PBEsol on HSE06 geometries predicts that a substitutional carbon impurity at the nitrogen site next to a substitutional silicon impurity at the aluminum site (C_N–Si_Al) in AlN (charge +1, spin 1/2, about Cs symmetry, nucleus: N with 4 Al at 1.87 to 1.93 Å, 3.07 Å from the atom with the most spin) has an isotropic hyperfine parameter A_iso of ¹⁴N of 4.71 MHz, a dipolar hyperfine coupling T of ¹⁴N (A∥ = A_iso + 2T) of 3.92 MHz, a quadrupolar coupling constant CQ for nitrogen-14 of 0.57 MHz and a local spin population from Voronoi analysis of 0.075 electrons.